Computed values

Li₃TaS₃Te (space group R3m) | SevenNet-0 (machine-learned potential) | minimum optical phonon frequency ω_min at the Γ point (imaginary modes negative) 66.09 cm^-1
Hg₂Mg₂S₃Se (space group Pmm2) | HSE | calculated bandgap 1.8 eV